1. La1 Mg2 N4 Nb1 (space group Pmn21), O_N, site 4b at 0.22 0.66 0.61: r²SCAN with HSE06 band edges (remark: further charges may be stable) unpaired-electron count n_unp at a net charge of +1 0.00, unpaired-electron count n_unp at a net charge of 0 1
2. C22H24N4O4Zn (space group P-1), V_H, site 2i at 0.35 0.5 0.93: r²SCAN+rVV10 with HSE06 band edges unpaired-electron count n_unp at a net charge of +1 0.00, unpaired-electron count n_unp at a net charge of 0 1, unpaired-electron count n_unp at a net charge of -1 0.00
3. Ba2 La1 O6 Ta1 (space group C2/m), W_Ta: r²SCAN with HSE06 band edges (remark: further charges may be stable) unpaired-electron count n_unp at a net charge of +1 0.00, unpaired-electron count n_unp at a net charge of 0 1, unpaired-electron count n_unp at a net charge of -1 2, unpaired-electron count n_unp at a net charge of -2 3
4. Ba1 O10 Sc2 Si3 (space group P21/m), K_Ba: r²SCAN with HSE06 band edges (remark: further charges may be stable) unpaired-electron count n_unp at a net charge of 0 1, unpaired-electron count n_unp at a net charge of -1 0.00